Computed values

Calculations on a Bi-on-Se substitution (site 1 of 3) in ordered GaSe$_{0.75}$S$_{0.25}$ (No. 156) (under +2% of biaxial strain in the (0001) plane, 1 in 12) with DFT-LDA (remark: doubtful: the k-mesh, or the interpolation on it, may be too coarse) yield a calculated widest gap near the Fermi level of 0.324 eV.

Calculations on a neutral Se monovacancy in 2H-WSSe (No. 186) (24-atom cell, from the pure elements) with r2SCAN meta-GGA (remark: doubtful: it includes the strain energy of another functional's geometry) yield a defect formation energy of 2.90 eV.

Calculations on the (100) surface of Ge4S3Se5 (C2) (15.3 Å film) with HSE06@PBE yield a calculated band gap of 2.27 eV.

With DFT (PBEsol), we obtain for a (10-10) film of Sr (about 11 Å thick, with Ba for the outermost Sr) a work function of 2.42 eV.

Calculations on a (110)-oriented surface of C1 Hf1 N1 Zr1 (No. 123) (4.6 Å film) with DFT (PBE) yield a mean distance to the nearest neighbour of 2.230 Å, a distance between the film's outermost nuclei of 2.426 Å and a shortest distance between two atoms of 2.165 Å.

With DFT (PBEsol), we obtain for a (100)-oriented surface of matlockite-type BaFI (No. 129) (11.5 Å film) a calculated smallest direct gap of 3.662 eV.

With SevenNet-l3i5 (machine-learned potential), we obtain for Fe7 Nb5 Ta1 (No. 160) an energy of formation of -0.18 eV/atom.

Calculations on a (110)-oriented surface of ordered Sc$_{0.5}$In$_{0.5}$N (No. 123) (4.6 Å film) with rSCAN (remark: doubtful: it includes the strain energy of another functional's geometry) yield a surface energy of 1.04 J/m2.